Calculations on CuNiSbS3 (P212121) with r2SCAN+SOC (remark: The undoped crystal's own electrons and holes change the coefficient by 10 μV/K or more up to 10¹⁹ per cm³ at 600 K and up to 10²⁰ at 900 K, and the second set's often at heavier doping and lower temperature too. Those values hang on the gap, and on giving electrons and holes the same relaxation time. r2SCAN usually makes a gap too narrow. HSE06 gives these bands a gap of 1.39 eV) yield a thermopower of the undoped material at 300 K assuming DOS-proportional scattering of -412 μV/K, a thermopower of the undoped material at 600 K assuming DOS-proportional scattering of -103 μV/K and a thermopower of the undoped material at 900 K assuming DOS-proportional scattering of -37 μV/K.
Calculations on BeAs2 (C2/c) with r2SCAN+SOC (remark: The undoped crystal's own electrons and holes change the coefficient by 10 μV/K or more up to 10¹⁸ per cm³ at 600 K and up to 10¹⁹ at 900 K, and the second set's often at heavier doping and lower temperature too. Those values hang on the gap, and on giving electrons and holes the same relaxation time. r2SCAN usually makes a gap too narrow. HSE06 gives these bands a gap of 0.92 eV) yield a thermopower of the undoped material at 300 K assuming DOS-proportional scattering of 813 μV/K, a thermopower of the undoped material at 600 K assuming DOS-proportional scattering of 374 μV/K and a thermopower of the undoped material at 900 K assuming DOS-proportional scattering of 232 μV/K.
With r2SCAN+SOC, we obtain for silicon ditelluride (P2_1/c) (remark: The undoped crystal's own electrons and holes change the coefficient by 10 μV/K or more up to 10¹⁸ per cm³ at 900 K, and the second set's often at heavier doping and lower temperature too. Those values hang on the gap, and on giving electrons and holes the same relaxation time. r2SCAN usually makes a gap too narrow. HSE06 gives these bands a gap of 1.17 eV) a thermopower of the undoped material at 600 K assuming DOS-proportional scattering of -32 μV/K and a thermopower of the undoped material at 900 K assuming DOS-proportional scattering of -149 μV/K.
With HSE06+SOC, we obtain for Pb6S5 (C2/m) a thermopower of the undoped material at 300 K assuming DOS-proportional scattering of 15 μV/K, a thermopower of the undoped material at 600 K assuming DOS-proportional scattering of 18 μV/K and a thermopower of the undoped material at 900 K assuming DOS-proportional scattering of 22 μV/K.
Calculations on Th3P4 (I-43d) with r2SCAN+SOC (remark: The undoped crystal's own electrons and holes change the coefficient by 10 μV/K or more up to 10¹⁹ per cm³ at 600 K and up to 10²⁰ at 900 K, and the second set's often at heavier doping and lower temperature too. Those values, of which some even have their sign reversed, hang on the gap, and on giving electrons and holes the same relaxation time. r2SCAN usually makes a gap too narrow. HSE06 gives these bands a gap of 0.55 eV) yield a thermopower of the undoped material at 300 K assuming DOS-proportional scattering of -672 μV/K, a thermopower of the undoped material at 600 K assuming DOS-proportional scattering of -363 μV/K and a thermopower of the undoped material at 900 K assuming DOS-proportional scattering of -246 μV/K.
With HSE06+SOC, we obtain for Ca3Al2As4 (C2/c) a thermopower of the undoped material at 900 K assuming DOS-proportional scattering of 838 μV/K.
Calculations on ordered Hg0.8Cd0.2Te0.2Se0.8 (I-4m2) with r2SCAN+SOC (remark: The undoped crystal's own electrons and holes change the coefficient by 10 μV/K or more up to 10¹⁹ per cm³ at 300 K, up to 10²⁰ at 600 K and up to 10²⁰ at 900 K, and the second set's often at heavier doping and lower temperature too. Those values, of which some even have their sign reversed, hang on the gap, and on giving electrons and holes the same relaxation time. r2SCAN can close a real gap) yield a thermopower of the undoped material at 300 K assuming DOS-proportional scattering of -119 μV/K, a thermopower of the undoped material at 600 K assuming DOS-proportional scattering of -92 μV/K and a thermopower of the undoped material at 900 K assuming DOS-proportional scattering of -79 μV/K.
Calculations on bismuthinite (bismuth(III) sulfide) (Pnma) with r2SCAN+SOC (remark: The undoped crystal's own electrons and holes change the coefficient by 10 μV/K or more up to 10¹⁸ per cm³ at 900 K, and the second set's often at heavier doping and lower temperature too. Those values hang on the gap, and on giving electrons and holes the same relaxation time. r2SCAN usually makes a gap too narrow. HSE06 gives these bands a gap of 1.46 eV) yield a thermopower of the undoped material at 600 K assuming DOS-proportional scattering of -843 μV/K and a thermopower of the undoped material at 900 K assuming DOS-proportional scattering of -589 μV/K.
Calculations on InGeTe3 (P-31m) with HSE06+SOC yield a thermopower of the undoped material at 600 K assuming DOS-proportional scattering of 369 μV/K and a thermopower of the undoped material at 900 K assuming DOS-proportional scattering of 103 μV/K.
With HSE06+SOC, we obtain for Zn3In2S6 (P3m1) a thermopower of the undoped material at 600 K assuming DOS-proportional scattering of -614 μV/K and a thermopower of the undoped material at 900 K assuming DOS-proportional scattering of -406 μV/K.
With HSE06+SOC, we obtain for ordered Bi2Te2.5Se0.5 (C2/m) a thermopower of the undoped material at 300 K assuming DOS-proportional scattering of -55 μV/K, a thermopower of the undoped material at 600 K assuming DOS-proportional scattering of -72 μV/K and a thermopower of the undoped material at 900 K assuming DOS-proportional scattering of -76 μV/K.
Calculations on D024 HfPd3 with r2SCAN+SOC (remark: The undoped crystal's own electrons and holes change the coefficient by 10 μV/K or more up to 10²¹ per cm³ at 300 K, up to 10²¹ at 600 K and up to 10²¹ at 900 K, and the second set's often at heavier doping and lower temperature too. Those values hang on the overlap, and on giving electrons and holes the same relaxation time. HSE06 gives these bands no gap) yield a thermopower of the undoped material at 300 K assuming DOS-proportional scattering of 14 μV/K, a thermopower of the undoped material at 600 K assuming DOS-proportional scattering of 21 μV/K and a thermopower of the undoped material at 900 K assuming DOS-proportional scattering of 31 μV/K.
Calculations on zinc polonide (F-43m) with HSE06+SOC yield a thermopower of the undoped material at 300 K assuming DOS-proportional scattering of -67 μV/K, a thermopower of the undoped material at 600 K assuming DOS-proportional scattering of -58 μV/K and a thermopower of the undoped material at 900 K assuming DOS-proportional scattering of -53 μV/K.
With r2SCAN+SOC, we obtain for RhSbP (P21/c) (remark: The undoped crystal's own electrons and holes change the coefficient by 10 μV/K or more up to 10¹⁸ per cm³ at 600 K and up to 10¹⁹ at 900 K, and the second set's often at heavier doping and lower temperature too. Those values hang on the gap, and on giving electrons and holes the same relaxation time. r2SCAN usually makes a gap too narrow. HSE06 gives these bands a gap of 0.71 eV) a thermopower of the undoped material at 300 K assuming DOS-proportional scattering of 670 μV/K, a thermopower of the undoped material at 600 K assuming DOS-proportional scattering of 338 μV/K and a thermopower of the undoped material at 900 K assuming DOS-proportional scattering of 228 μV/K.
Calculations on WMo3Se8 (P-6m2) with r2SCAN+SOC (remark: The undoped crystal's own electrons and holes change the coefficient by 10 μV/K or more up to 10¹⁸ per cm³ at 900 K, and the second set's often at heavier doping and lower temperature too. Those values hang on the gap, and on giving electrons and holes the same relaxation time. r2SCAN usually makes a gap too narrow) yield a thermopower of the undoped material at 600 K assuming DOS-proportional scattering of 383 μV/K and a thermopower of the undoped material at 900 K assuming DOS-proportional scattering of 332 μV/K.
With r2SCAN+SOC, we obtain for SrP (P-62m) (remark: The undoped crystal's own electrons and holes change the coefficient by 10 μV/K or more up to 10¹⁹ per cm³ at 900 K, and the second set's often at heavier doping and lower temperature too. Those values hang on the gap, and on giving electrons and holes the same relaxation time. r2SCAN usually makes a gap too narrow. HSE06 gives these bands a gap of 1.12 eV) a thermopower of the undoped material at 600 K assuming DOS-proportional scattering of -451 μV/K and a thermopower of the undoped material at 900 K assuming DOS-proportional scattering of -302 μV/K.